Simulation summary

A phosphorus-on-oxygen substitution (4-fold site) in RbCrS2O8 (P-3) (1 in 24) was studied in LDA (remark: doubtful: the run may have ended in a false, metastable or unconverged electronic or spin state), where its total magnetic moment per cell equals 8 Bohr magnetons.